First-principles data

[HSEsol] V2W2CN3 (Fmm2): density of states within about 0.4 eV of the Fermi level = 0.202 states/eV per atom
[HSE06] ScBiTe3, sheet (remark: doubtful): ionization energy = 6.41 eV
[r2SCAN] LaRu2Ga2B (No. 123), cadmium replacing gallium (Cd_{Ga}), 1 of 8 replaced: substitution energy = 1.25 eV
[SCAN+rVV10] ScIn2N3 (No. 164), (10-10) surface plane, 8.5 Å thin film: work function = 5.24 eV
[PBEsol] CaAg6In6 (C2/m), Cd substituting for Ag (site 1 of 2), 1 in 12: density of states within about 0.4 eV of the Fermi level = 0.327 states/eV per atom
[vdW-DF] chalcopyrite cadmium tin arsenide (No. 122), zirconium replacing tin (Zr_{Sn}), 1 of 8 replaced (remark: doubtful: it includes the strain energy of another functional's geometry): substitution energy = -0.96 eV
[rVV10] Sb2SeTe2 (P-1), neutral Sb-on-Te antisite (site 1 of 3), 30-atom cell, from the pure elements: formation energy = 0.82 eV
[PET-OMAD-S (machine-learned potential)] TiNbV4 (No. 216), neutral vanadium-on-niobium antisite, 24-atom supercell, referenced to the pure elements: formation energy = 0.47 eV
[HISS] ordered Ga0.6Al0.4P (No. 5), (100) surface plane, 8.6 Å thin film: calculated smallest direct gap = 2.122 eV
[r²SCAN+SOC] RhPt8Al2 (C2/m), (100) surface, 13.3 Å film: calculated band gap = 0.00 eV
[HSE06+D3(BJ)] AsP3 (No. 6), sheet, 3-layer-thick film: calculated smallest direct gap = 1.395 eV
[r2SCAN] Ag5Cu2 (R-3m), (11-20) surface, 7.0 Å film: work function = 4.19 eV